Calculated properties

- Si(100)-(2×1), with one NH2 and one H on each dimer, and every NH2 on the same side of the row, reaction N-H* + AlMe3 → N-AlMe2* + CH4 (first ligand exchange), 1.18 nm² cell: r2SCAN+rVV10 ZPE correction to the activation energy relative to the adsorbed state -0.12 eV, ΔZPE (separated reactants → transition state) -0.02 eV, ZPE contribution to the adsorption energy of the intact reactant 0.10 eV, zero-point energy correction to the reaction energy (separated reactants to separated products) 0.02 eV
- α-cristobalite SiO₂ cut along the (101) plane and hydroxylated to 4.9 Q³ Si–OH groups per nm², etch step (*O)3SiF + HBr(g) → (*O)2SiBrF + *OH (HBr breaking the Si-O back bond), 1.63 nm² slab model: r2SCAN+rVV10 zero-point energy correction to the barrier relative to the adsorbed reactant 0.06 eV, ΔZPE (separated reactants → TS) 0.11 eV, change in zero-point energy upon adsorption, before reaction 0.05 eV, ZPE(product) − ZPE(separated reactants) 0.13 eV